With DFT (r2SCAN), we obtain for arsenic on the oxygen site (AsO) in rutile tin dioxide (P42/mnm) (3.12% As) a cell length a of 4.826 angstrom, a lattice parameter c of 3.225 angstrom, an average of the 3 shortest interatomic distances from the doping site of 2.413 angstrom and a per-atom volume change ΔV/V_0 of 3.553 %. With DFT (r2SCAN), we obtain for the BiLa6Se5 (010) surface (C2/m) (6.5 Å film) a work function Φ of 2.18 eV. Calculations on Se3Sr4Te (I4/mmm) with DD-r2SCANH yield a calculated bandgap of 3.43 eV. With WC, we obtain for H8HfSe4Zr3 (R3m) an average volume per atom of 12.0 A^3/atom. With DFT (PBEsol), we obtain for BaIn3Sr2 (P4/mmm) a calculated bandgap of 0.00 eV. With DFT (PBEsol), we obtain for the Ca2Se4Sn (010) surface (Pbam) (11.7 Å film) a conduction band minimum below the vacuum level of 4.62 eV. With r2SCAN+D3(BJ)-ATM, we obtain for neutral copper at an interstitial site (Cu_i) in AsAu2Ba4P (P2/m) (32-atom cell, from the pure elements) an E_form of 0.73 eV. Calculations on the CoGeMn (11-20) surface (P63/mmc) (4.0 Å film) with DFT (PBEsol) yield a specific surface energy of 1.89 J m-2. With DFT (PBEsol), we obtain for Cl5ILi4Tl2 (I-42m) a S-wave velocity of the polycrystalline material of 1.388 km/s and a Debye temperature from elastic wave velocities of 160.5 K. With WC, we obtain for the (010) surface of ZrCoGe (Pnma) (9.7 Å film) an electronic DOS in a window of about ±0.2 eV centered on the Fermi energy of 0.861 states/eV per atom. With r2SCAN+D3(BJ), we obtain for As substituting for S (site 3 of 7) in TaMo3S7Se (P3m1) (1 in 28) an electronic DOS in a window of about ±0.4 eV centered on the Fermi energy of 0.183 states/eV per atom. With DFT (PBEsol), we obtain for a neutral magnesium-on-silver antisite defect (MgAg) in AgIn4Mg5 (P4/mmm) (40-atom cell, from the pure elements) an E_form of 0.71 eV.